First-principles data

r2SCAN+rVV10 run on triclinic Cs6Cd6Te11 in P1 finished: K0 = 16 GPa
r²SCAN run on tetragonal TaNb2Al in P42/mmc finished: K0 = 173 GPa
r²SCAN run on cubic MnAg7 in Fm-3m finished: K0 = 101 GPa
r²SCAN run on HfO2 in Pnma finished: K0 = 179 GPa [measured: bulk modulus 340 GPa (PbCl2 type)]
r2SCAN+U run on orthorhombic Cu3ScO6 in Cmmm finished: K0 = 191 GPa
r2SCAN+rVV10 run on NaBiTe2 in Fd-3m finished: K0 = 34 GPa
r2SCAN+rVV10 run on Lu2ZnS4 in P3m1 finished: K0 = 78 GPa
r²SCAN run on tetragonal SrNi2P2 in I4/mmm finished: K0 = 81 GPa
r²SCAN run on Ag2Cr3Hf4Si3O24 in R32 finished: K0 = 91 GPa
r2SCAN+rVV10 run on triclinic VW2Se2S2 in P-1 finished: K0 = 110 GPa
r2SCAN+rVV10 run on monoclinic NaAsSeS in Cc finished: K0 = 21 GPa
r2SCAN+rVV10 run on monoclinic Sc10O6Se9 in C2/m finished: K0 = 92 GPa
r2SCAN+U run on orthorhombic Fe2GeO5 in Imm2 finished: K0 = 133 GPa
r²SCAN run on Na2LiAu2Sn2 in P-4m2 finished: K0 = 52 GPa
r²SCAN run on spinel LiTi2O4 in Fd-3m finished: K0 = 140 GPa
r2SCAN+rVV10 run on trigonal NaSbTeO6 in P312 finished: K0 = 73 GPa